Calculated properties

| Formula | Symmetry | Case | Method | Electronic DOS in a window of about ±0.4 eV centered on the Fermi energy [states/eV per atom] |
|---|---|---|---|---|
| Ag3Cu4 | R3 | Li substituting for Cu (site 1 of 2), 25% Li | GGA-PBEsol | 0.277 |